Simulation summary

1. CuRh4Zr3 [Pmmm]: r2SCAN meta-GGA 400–700 nm absorption cross section per volume of a sphere in water in the small-particle limit 9.6 μm²/μm³, 700–1350 nm absorption cross section per volume of a sphere in water in the small-particle limit 4.7 μm²/μm³
2. β-Mn-type Co2Mo3N: r2SCAN meta-GGA 400–700 nm absorption cross section per volume of a sphere in water in the small-particle limit 9.1 μm²/μm³, 700–1350 nm absorption cross section per volume of a sphere in water in the small-particle limit 3.0 μm²/μm³
3. Ta3V2Ru [P4/mmm]: r2SCAN meta-GGA 400–700 nm absorption cross section per volume of a sphere in water in the small-particle limit 12 μm²/μm³, 700–1350 nm absorption cross section per volume of a sphere in water in the small-particle limit 4.7 μm²/μm³
4. Mg4Ca3 [I4/mmm]: r2SCAN meta-GGA 400–700 nm absorption cross section per volume of a sphere in water in the small-particle limit 25 μm²/μm³, 700–1350 nm absorption cross section per volume of a sphere in water in the small-particle limit 4.2 μm²/μm³
5. BiSn [Imm2]: r2SCAN+rVV10 400–700 nm absorption cross section per volume of a sphere in water in the small-particle limit 7.7 μm²/μm³, 700–1350 nm absorption cross section per volume of a sphere in water in the small-particle limit 1.3 μm²/μm³
6. Pd6YCa5 [Cmmm]: r2SCAN meta-GGA 400–700 nm absorption cross section per volume of a sphere in water in the small-particle limit 37 μm²/μm³, 700–1350 nm absorption cross section per volume of a sphere in water in the small-particle limit 3.6 μm²/μm³
7. SnRu5Zr4 [P4/mmm]: r2SCAN meta-GGA 400–700 nm absorption cross section per volume of a sphere in water in the small-particle limit 9.1 μm²/μm³, 700–1350 nm absorption cross section per volume of a sphere in water in the small-particle limit 4.1 μm²/μm³
8. Au3In2Sb2 [C2/m]: r2SCAN meta-GGA 400–700 nm absorption cross section per volume of a sphere in water in the small-particle limit 12 μm²/μm³, 700–1350 nm absorption cross section per volume of a sphere in water in the small-particle limit 3.8 μm²/μm³
9. Pd6SrGe4 [P-6m2]: r2SCAN meta-GGA 400–700 nm absorption cross section per volume of a sphere in water in the small-particle limit 19 μm²/μm³, 700–1350 nm absorption cross section per volume of a sphere in water in the small-particle limit 5.9 μm²/μm³
10. TcLaSiN [P4/nmm]: r2SCAN meta-GGA 400–700 nm absorption cross section per volume of a sphere in water in the small-particle limit 15 μm²/μm³, 700–1350 nm absorption cross section per volume of a sphere in water in the small-particle limit 7.0 μm²/μm³
11. Ga4IrSr [Cmcm]: r2SCAN meta-GGA 400–700 nm absorption cross section per volume of a sphere in water in the small-particle limit 17 μm²/μm³, 700–1350 nm absorption cross section per volume of a sphere in water in the small-particle limit 4.0 μm²/μm³
12. GdCd3 [P63/mmc]: r2SCAN meta-GGA 400–700 nm absorption cross section per volume of a sphere in water in the small-particle limit 22 μm²/μm³, 700–1350 nm absorption cross section per volume of a sphere in water in the small-particle limit 4.9 μm²/μm³
13. IrNi3Sc4 [Pmmm]: r2SCAN meta-GGA 400–700 nm absorption cross section per volume of a sphere in water in the small-particle limit 20 μm²/μm³, 700–1350 nm absorption cross section per volume of a sphere in water in the small-particle limit 7.7 μm²/μm³
14. Au4Sr3Ge4 [Immm]: r2SCAN meta-GGA 400–700 nm absorption cross section per volume of a sphere in water in the small-particle limit 21 μm²/μm³, 700–1350 nm absorption cross section per volume of a sphere in water in the small-particle limit 9.0 μm²/μm³
15. Mg4La3Ge4 [Immm]: r2SCAN meta-GGA 400–700 nm absorption cross section per volume of a sphere in water in the small-particle limit 10 μm²/μm³, 700–1350 nm absorption cross section per volume of a sphere in water in the small-particle limit 5.3 μm²/μm³
16. Ba3PdAu [Amm2]: r2SCAN meta-GGA 400–700 nm absorption cross section per volume of a sphere in water in the small-particle limit 34 μm²/μm³, 700–1350 nm absorption cross section per volume of a sphere in water in the small-particle limit 10 μm²/μm³
17. In2Au2Mg [Pmmn]: r2SCAN meta-GGA 400–700 nm absorption cross section per volume of a sphere in water in the small-particle limit 14 μm²/μm³, 700–1350 nm absorption cross section per volume of a sphere in water in the small-particle limit 3.6 μm²/μm³
18. LaRh2GeN [Cmcm]: r2SCAN meta-GGA 400–700 nm absorption cross section per volume of a sphere in water in the small-particle limit 21 μm²/μm³, 700–1350 nm absorption cross section per volume of a sphere in water in the small-particle limit 6.1 μm²/μm³
19. GaAu2AgSr [I-4m2]: r2SCAN meta-GGA 400–700 nm absorption cross section per volume of a sphere in water in the small-particle limit 30 μm²/μm³, 700–1350 nm absorption cross section per volume of a sphere in water in the small-particle limit 4.8 μm²/μm³
20. LaScAgAl [F-43m]: r2SCAN meta-GGA 400–700 nm absorption cross section per volume of a sphere in water in the small-particle limit 16 μm²/μm³, 700–1350 nm absorption cross section per volume of a sphere in water in the small-particle limit 6.4 μm²/μm³
21. W2O4(PO4) [P212121]: r2SCAN+U 400–700 nm absorption cross section per volume of a sphere in water in the small-particle limit 9.5 μm²/μm³, 700–1350 nm absorption cross section per volume of a sphere in water in the small-particle limit 19 μm²/μm³
22. AlGaPt6 [P4/mmm]: r2SCAN meta-GGA 400–700 nm absorption cross section per volume of a sphere in water in the small-particle limit 9.0 μm²/μm³, 700–1350 nm absorption cross section per volume of a sphere in water in the small-particle limit 3.3 μm²/μm³
23. YCu4Si2 [Cmmm]: r2SCAN meta-GGA 400–700 nm absorption cross section per volume of a sphere in water in the small-particle limit 20 μm²/μm³, 700–1350 nm absorption cross section per volume of a sphere in water in the small-particle limit 6.3 μm²/μm³
24. GaZnRhSr [R3m]: r2SCAN meta-GGA 400–700 nm absorption cross section per volume of a sphere in water in the small-particle limit 27 μm²/μm³, 700–1350 nm absorption cross section per volume of a sphere in water in the small-particle limit 5.6 μm²/μm³
25. SnInRh [F-43m]: r2SCAN meta-GGA 400–700 nm absorption cross section per volume of a sphere in water in the small-particle limit 19 μm²/μm³, 700–1350 nm absorption cross section per volume of a sphere in water in the small-particle limit 7.1 μm²/μm³
26. InTi6Sb2 [P-62m]: r2SCAN meta-GGA 400–700 nm absorption cross section per volume of a sphere in water in the small-particle limit 17 μm²/μm³, 700–1350 nm absorption cross section per volume of a sphere in water in the small-particle limit 4.4 μm²/μm³
27. Au5Y [P-62m]: r2SCAN meta-GGA 400–700 nm absorption cross section per volume of a sphere in water in the small-particle limit 23 μm²/μm³, 700–1350 nm absorption cross section per volume of a sphere in water in the small-particle limit 6.0 μm²/μm³
28. Sn2PdYb [Cmcm]: r2SCAN meta-GGA 400–700 nm absorption cross section per volume of a sphere in water in the small-particle limit 15 μm²/μm³, 700–1350 nm absorption cross section per volume of a sphere in water in the small-particle limit 6.3 μm²/μm³
29. Ga3Ni4Ta [R-3m]: r2SCAN meta-GGA 400–700 nm absorption cross section per volume of a sphere in water in the small-particle limit 12 μm²/μm³, 700–1350 nm absorption cross section per volume of a sphere in water in the small-particle limit 6.2 μm²/μm³
30. Zr2CaH7 [I4mm]: r2SCAN meta-GGA 400–700 nm absorption cross section per volume of a sphere in water in the small-particle limit 23 μm²/μm³, 700–1350 nm absorption cross section per volume of a sphere in water in the small-particle limit 8.5 μm²/μm³
31. NiIr4Ga5 [P4/mmm]: r2SCAN meta-GGA 400–700 nm absorption cross section per volume of a sphere in water in the small-particle limit 16 μm²/μm³, 700–1350 nm absorption cross section per volume of a sphere in water in the small-particle limit 5.9 μm²/μm³
32. Co2YSi2 [I4/mmm]: r2SCAN meta-GGA 400–700 nm absorption cross section per volume of a sphere in water in the small-particle limit 18 μm²/μm³, 700–1350 nm absorption cross section per volume of a sphere in water in the small-particle limit 7.2 μm²/μm³